Within evGW0@PBEsol, AgCuO4Sb2 (P1) is found to have a calculated lowest direct bandgap of 2.505 eV.
Be4MgSSe4 (R3m) (+3% biaxial strain in the (10-10) plane) was studied in HSE06, where its calculated lowest direct bandgap equals 3.381 eV.
Within DSH, C6H3Cl3 (C2/c) (-2.4% biaxial strain in the (001) plane) is found to have a calculated lowest direct bandgap of 6.668 eV.
the sodium zinc bromide Na2ZnBr4 (Cmmm) (+2% biaxial strain in the (001) plane) was studied in PBEsol, where its calculated lowest direct bandgap equals 3.189 eV.
Within HSE06, ZnPb2Sn3Te5Se (Cm) is found to have a calculated lowest direct bandgap of 1.028 eV.
C2H5Cl (P21/c) (at 3 GPa) was studied in B3PW91, where its calculated lowest direct bandgap equals 7.448 eV.
Within HSE06, MgSc2Se2Te2 (C2) (on the lattice of MgAl2Se2Te2) is found to have a calculated lowest direct bandgap of 2.379 eV.
the aluminum scandium indium nitride Al3Sc2In2N7 (I4/mmm) (-1.5% biaxial strain in the (001) plane) was studied in PBEsol, where its calculated lowest direct bandgap equals 0.651 eV.
Within HSE06, Be3Ge4MgP8 (C2) (-2.25% biaxial strain in the (001) plane, other dimensions held) is found to have a calculated lowest direct bandgap of 1.562 eV, a harmonic mean of the directional hole effective masses of 0.314 m_0 and a mean in-plane stress σ∥ (positive = tensile) of -5.321 GPa.
rhombohedral LaOF (R-3m) was studied in GW (G0W0 from PBE), where its calculated lowest direct bandgap equals 6.948 eV.
Within DD-RSH-CAM, CaF2 (P63/mmc) (at 4 GPa) is found to have a calculated lowest direct bandgap of 11.95 eV. Measurements on CaF2 (fluorite, Fm-3m) at ambient pressure find a smallest direct gap of 11.7 eV (single crystal, Γ15-Γ1 interband transition, above exciton peak, reflection spectra).
Ba5Hf4O13 (I4/mmm) (-2% uniaxial strain along [001]) was studied in HSE06, where its calculated lowest direct bandgap equals 5.219 eV.
Within HSE06, the lead tin selenide Pb4SnSe5 (R-3m) (at 3 GPa) is found to have a calculated lowest direct bandgap of 0.291 eV.
MoN4Na2Si (I-4) (on the lattice of Na2GeMoN4) was studied in PBEsol, where its calculated lowest direct bandgap equals 2.478 eV.
the potassium sodium yttrium chloride K2NaYCl6 (R-3) (-3% biaxial strain in the (0001) plane) was studied in HSE06, where its calculated lowest direct bandgap equals 6.838 eV, its median optical excitation energy equals 11.25 eV, its strain energy Es equals 6.337 meV per atom and its mean in-plane stress σ∥ (positive = tensile) equals -1.074 GPa.
C7H8O2Te (P-1) was studied in rev-vdW-DF2, where its calculated lowest direct bandgap equals 2.107 eV.
Within r2SCAN, GeSSe (I212121) is found to have a calculated lowest direct bandgap of 2.307 eV.
Within MS2, the barium hafnium selenide Ba3Hf2Se7 (I4/mmm) is found to have a calculated lowest direct bandgap of 0.835 eV.
Ag3FO4S (P-43m) (-1.2% biaxial strain in the (001) plane) was studied in DD-RSH-CAM, where its calculated lowest direct bandgap equals 5.730 eV.
Within HSE06+D3, C5H8NO3PS (P21/c) is found to have a calculated lowest direct bandgap of 3.634 eV.
Within r2SCAN+SOC, Fr3HI2 (P-3m1) is found to have a calculated lowest direct bandgap of 3.265 eV.
LiAgAl2Sn2Se8 (Imm2) (+1% uniaxial strain along [001]) was studied in HSE12s, where its calculated lowest direct bandgap equals 0.897 eV and its median optical excitation energy equals 5.353 eV.
ClScTe (Pmmn) was studied in r2SCAN+D3(BJ), where its calculated lowest direct bandgap equals 0.910 eV.
the barium calcium bismuth bromide BaCaBiBr (R-3m) (-3% uniaxial strain along [1-100]) was studied in HSE06, where its calculated lowest direct bandgap equals 2.387 eV.